First-principles data

Task: estimate the DFT-PBEsol result for Cd4 Se1 Te5 Zn2 [Pmm2].
Answer: lowest optical phonon at the zone centre (negative if imaginary) 28.62 cm⁻¹

Task: estimate the DFT-PBE result for Ca2AgPb [Amm2].
Answer: lowest optical phonon at the zone centre (negative if imaginary) 56.96 cm⁻¹

Q: What does DFT-PBEsol give for Heusler FeCo2In (at p = 9 GPa)?
A: The lowest optical phonon at the zone centre (negative if imaginary) is 199.2 cm⁻¹.

Task: estimate the DFT-r2SCAN result for wurtzite MgO [P63mc] (+2.4% [0001] uniaxial strain, lateral dimensions fixed).
Answer: lowest optical phonon at the zone centre (negative if imaginary) 189.0 cm⁻¹

Task: estimate the SevenNet-0 (machine-learned potential) result for Cd1 Mg3 S2 Te2 [Cmm2].
Answer: lowest optical phonon at the zone centre (negative if imaginary) 51.92 cm⁻¹

Task: estimate the DFT-PBE result for As1 Ga1 In1 Sb1 [Pmm2].
Answer: lowest optical phonon at the zone centre (negative if imaginary) 49.50 cm⁻¹

Q: What does PET-OMat-S (machine-learned potential) give for Li2 O1 [Pn-3m]?
A: The lowest optical phonon at the zone centre (negative if imaginary) is -134.7 cm⁻¹.

Task: estimate the DFT-PBEsol result for ordered Sn0.5Si0.5O2 [P21].
Answer: lowest optical phonon at the zone centre (negative if imaginary) -29.78 cm⁻¹

Q: What does DFT-PBEsol give for wurtzite GaSb [P63mc] (under uniaxial strain of -1.2% in the [11-20] direction)?
A: The lowest optical phonon at the zone centre (negative if imaginary) is 36.65 cm⁻¹.

Task: estimate the DFT-PBE result for ordered Al0.75Sc0.25N [P-43m].
Answer: lowest optical phonon at the zone centre (negative if imaginary) 268.3 cm⁻¹ and mean electronic relative permittivity 5.381

Task: estimate the SevenNet-l3i5 (machine-learned potential) result for CuInHf2O6 [P4/mmm].
Answer: lowest optical phonon at the zone centre (negative if imaginary) -202.7 cm⁻¹

Q: What does DFT-PBEsol give for S2 Zr1 [P42/nmc]?
A: The lowest optical phonon at the zone centre (negative if imaginary) is -47.78 cm⁻¹.

Q: What does DFT-PBEsol give for TiNbSi2 [Immm] (-2.4% uniaxial strain along [010])?
A: The lowest optical phonon at the zone centre (negative if imaginary) is 89.35 cm⁻¹.

Task: estimate the DFT-PBEsol result for ordered Cd0.5Zn0.5S [P3m1].
Answer: lowest optical phonon at the zone centre (negative if imaginary) 53.83 cm⁻¹

Task: estimate the DFT (LDA) result for HfGeO4 [Cmmm] (-1% biaxial strain in the (001) plane).
Answer: lowest optical phonon at the zone centre (negative if imaginary) 111.7 cm⁻¹, mean electronic relative permittivity 4.625 and long-wavelength refractive index (mean over directions) 2.151

Q: What does PBE+D3(BJ) give for Ga1 In1 S1 Se1 [P3m1]?
A: The lowest optical phonon at the zone centre (negative if imaginary) is 21.33 cm⁻¹.

Task: estimate the DFT-PBE result for Ag1 Mg1 P1 [Pnma] ((001) in-plane biaxial strain of +1.5%).
Answer: lowest optical phonon at the zone centre (negative if imaginary) -27.97 cm⁻¹

Task: estimate the DFT-r2SCAN result for tetragonal rutile SnO2.
Answer: lowest optical phonon at the zone centre (negative if imaginary) 119.4 cm⁻¹

Q: What does MACE-MPA-0 (machine-learned potential) give for Al1 Ti3 [P63/mmc] ((0001) in-plane biaxial strain of -2.25%)?
A: The lowest optical phonon at the zone centre (negative if imaginary) is 126.2 cm⁻¹.

Task: estimate the PET-OMat-S (machine-learned potential) result for Co3 Fe1 Mn1 Pd3 [Pmmm].
Answer: lowest optical phonon at the zone centre (negative if imaginary) 110.9 cm⁻¹

Q: What does rigid-ion Morse (force field) give for Ge1 O6 Ti2 [C222]?
A: The lowest optical phonon at the zone centre (negative if imaginary) is 13.39 cm⁻¹.

Task: estimate the DFT-PBEsol result for wurtzite AlN (under uniaxial strain of +1% in the [0001] direction).
Answer: lowest optical phonon at the zone centre (negative if imaginary) 233.0 cm⁻¹ and mean electronic relative permittivity 4.579
Experimentally, unstrained AlN (P63mc) has an electronic permittivity of 4.6.

Task: estimate the DFT-PBEsol result for Ni2 P2 Y1 [I4/mmm].
Answer: lowest optical phonon at the zone centre (negative if imaginary) 144.0 cm⁻¹

Task: estimate the DFT-PBEsol result for B2 N1 P1 [P3m1].
Answer: lowest optical phonon at the zone centre (negative if imaginary) 266.3 cm⁻¹